Computed values

r²SCAN run on monoclinic HfO2, interstitial Hf (Hf_{i}), spin magnetic moments of 1 and 0 μB in charge states +1 and 0, respectively, metastable in charge state 0 finished: ΔQ (+1/0) = 11.23 amu^½ Å, maximum ionic displacement between the +1 and 0 charge states = 0.70 Å